Calculated properties

According to r2SCAN, ZnRuCoY2 in Imm2, orthorhombic has an elastic stiffness C11 of 155 GPa, an elastic stiffness C12 of 55.2 GPa, an elastic stiffness C13 of 92.0 GPa, an elastic stiffness C22 of 129 GPa, an elastic stiffness C23 of 74.0 GPa and an elastic stiffness C33 of 152 GPa.
At the r2SCAN level, Cu2MnGaSe4 in I-4 shows an elastic stiffness C16 of 0.6 GPa.
At the r2SCAN level, Co2Hf2La in I4/mmm, tetragonal shows an elastic stiffness C11 of 167 GPa, an elastic stiffness C12 of 99.3 GPa, an elastic stiffness C13 of 81.3 GPa, an elastic stiffness C33 of 142 GPa, an elastic stiffness C44 of 18.7 GPa and an elastic stiffness C66 of 57.3 GPa.
According to r2SCAN, W3GaAl3Ge2 in C2 has an elastic stiffness C44 of 78.1 GPa, an elastic stiffness C55 of 89.0 GPa, an elastic stiffness C66 of 134 GPa, an elastic stiffness C15 of 1.2 GPa, an elastic stiffness C25 of 2.8 GPa and an elastic stiffness C35 of 7.6 GPa.
According to r2SCAN, Mg2MnSc2S6 in C2/m has an elastic stiffness C44 of 38.2 GPa, an elastic stiffness C55 of 45.9 GPa, an elastic stiffness C66 of 43.9 GPa, an elastic stiffness C15 of -4.0 GPa, an elastic stiffness C25 of -1.3 GPa and an elastic stiffness C35 of -0.7 GPa.
According to r2SCAN+rVV10, Y6PTe5 in C2/m, monoclinic has an elastic stiffness C11 of 110 GPa, an elastic stiffness C12 of 38.1 GPa, an elastic stiffness C13 of 50.7 GPa, an elastic stiffness C22 of 108 GPa, an elastic stiffness C23 of 50.3 GPa and an elastic stiffness C33 of 95.6 GPa.
At the r2SCAN+rVV10 level, Ba(OH)I·4H2O in P-1, triclinic shows an elastic stiffness C11 of 47.7 GPa, an elastic stiffness C12 of 19.4 GPa, an elastic stiffness C13 of 25.2 GPa, an elastic stiffness C22 of 37.5 GPa, an elastic stiffness C23 of 20.5 GPa and an elastic stiffness C33 of 43.7 GPa.
According to r2SCAN+rVV10, In3PTe3 in Pmn21 has an elastic stiffness C44 of 24.8 GPa, an elastic stiffness C55 of 26.3 GPa and an elastic stiffness C66 of 9.4 GPa.